## monoclinic TiSnSSe3 (Pm), two-dimensional crystal, 1L nanosheet
DFT-r2SCAN results
average DOS within approximately ±0.2 eV of the Fermi level: 0.180 states/eV per atom

## Y2FeC2 (C2/m)
DFT-PBEsol results
average DOS within approximately ±0.2 eV of the Fermi level: 0.612 states/eV per atom
spin polarization around the Fermi energy: 10.34 %
maximum spin magnetic moment on a single atom: 0.592 μB